Calculated properties

Q: What does HSE06 on r²SCAN geometries give for an O atom (bonded to 1 In and 3 Zn; 2.66 Å from the defect) at an O vacancy holding two H (charge 0; as two H on metals; the missing O was bonded to 2 In and 1 Ga; nearest metals Ga at 1.8 Å, In at 2.3 Å, Zn at 2.8 Å, In at 2.9 Å and Zn at 3.5 Å) in amorphous InGaZnO4 cooled from the melt at 270 K/ps (remark: such values missed their lab check; a learned potential made the glass; includes a lasting rearrangement of the glass)?
A: The ¹⁷O NMR quadrupolar coupling parameter C_Q is 2.24 MHz.